rhombohedral antimony [R-3m], +2% (0001) biaxial strain by PBEsol → ρ × λ (directional average) 59.63 10⁻¹⁶ Ω m², strain-induced change in total energy 7.211 meV per atom, average in-plane stress (tensile positive) 1.897 GPa
TaCoNiAl [P4mm], at the lattice parameters of TaRuNiAl by PBEsol → ρ × λ (directional average) 7.898 10⁻¹⁶ Ω m², product of resistivity and electron mean free path in the ab plane 7.226 10⁻¹⁶ Ω m², ρ_0λ along c 9.703 10⁻¹⁶ Ω m²
PdNiSn2 [P-3m1] by PBEsol → ρ × λ (directional average) 9.224 10⁻¹⁶ Ω m², product of resistivity and electron mean free path in the ab plane 7.433 10⁻¹⁶ Ω m², ρ_0λ along c 17.80 10⁻¹⁶ Ω m², Poisson's ratio (Voigt–Reuss–Hill average) 0.345, polycrystalline P-wave velocity 4.470 km s⁻¹, transverse sound velocity v_t of the polycrystalline aggregate 2.172 km s⁻¹
Mo2RhPt [P4mm] by r2SCAN → ρ × λ (directional average) 9.213 10⁻¹⁶ Ω m², product of resistivity and electron mean free path in the ab plane 7.438 10⁻¹⁶ Ω m², ρ_0λ along c 17.62 10⁻¹⁶ Ω m², Poisson's ratio (Voigt–Reuss–Hill average) 0.343, polycrystalline P-wave velocity 5.431 km s⁻¹, transverse sound velocity v_t of the polycrystalline aggregate 2.655 km s⁻¹